Simulation summary

At the PBEsol level, an atomically thin sheet of Nb₂WMoS₆Se₂ (biaxial strain ε_∥ = -0.75%) shows a mean nearest-neighbour distance of 2.426 Å, a thickness t measured between outermost atomic centres of 3.293 Å, a shortest S–neighbor distance in the first coordination shell of 2.394 Å and a longest center-to-vertex distance in the S coordination polyhedron of 2.448 Å.
According to r²SCAN, Cd₇Pb (P4/mmm) has a density of states N(E) averaged over approximately E_F ± 0.2 eV of 0.365 states/eV per atom.
According to MS2, InAlPAs (Pmm2) (-2% uniaxial strain along [100]) has a direction-averaged hole mass m_h (harmonic mean) of 0.232 mₑ.
At the SevenNet-0 (machine-learned potential) level, Be₃ZnO₃Se (Pm) (remark: without LO-TO splitting) shows a top zone-centre optical mode of 810 cm-1.
At the PBEsol level, LiBiTi₂O₆ (R3) ((0001) in-plane biaxial strain of +1.5%) shows an out-of-plane strain ε_⊥ for the (0001) orientation of -0.798 %.
At the r2SCAN+rVV10 level, In₃GaSe₂S₂ (P3m1) shows a CBM effective mass of 0.14 mₑ.
According to AM05, W₇Mo (C2/m) (+2.4% biaxial strain in (001), no Poisson relaxation) has a density of states N(E) averaged over approximately E_F ± 0.2 eV of 0.497 states/eV per atom.
According to PBE, AlInGa₆Sb₈ (F4̄3m) (remark: doubtful: it includes the strain energy of another functional's geometry) has an E_form of -0.1 eV per atom.